Ga6Al15Si2P19 (Cm, No. 8), near configuration
functional: r2SCAN
lattice parameter along the a axis: 6.699 Å
unit cell dimension b: 11.60 Å
length of lattice vector c: 22.51 Å
shortest Si–Si distance: 3.867 Å

Ca4In3 (R-3, No. 148)
functional: r2SCAN
lattice parameter along the a axis: 14.64 Å
length of lattice vector c: 6.685 Å